With r²SCAN+U, we obtain for SrCeVO₄ in I4mm, tetragonal a ΔEf of -3.20 eV per atom.
Calculations on Ca₃Pt₃Zn in Cmcm, orthorhombic with r2SCAN meta-GGA yield a Drude plasma energy ħΩ_p of 3.71 eV, a r.m.s. Fermi speed of 5.81 ×10⁵ m/s, a bulk resistivity × electron mean free path of 21.7 ×10⁻¹⁶ Ω m², a ħω_p,min of 3.34 eV, an ωp,max of 4.08 eV and a ρλ product along the best axis of 19.0 ×10⁻¹⁶ Ω m².